Computed values

[transition-state theory on ωB97M-V//r2SCAN+rVV10] methylated amorphous SiO2 (a model of SiOCH), with 2.8 Si-CH3 and 1.4 OH per nm², carrying the product of O-H* + Ru(PhEt)(Et-chd) → O-Ru(PhEt)(Et-chd·H)*, reaction Ru(PhEt)(Et-chd·H)* + H2 → RuH(PhEt)(Et-chd·H)* + H* (with that H on an atom that held the fragment), at a gas pressure of 10 Pa, in a 1.45 nm² simulation cell (remark: not checked against measurements; a lower path may exist; one patch of a glass that a learned potential made; the slab may have a lower form): log10 of the rate constant of the reaction from the adsorbed state in s⁻¹ (250 °C) = -1.5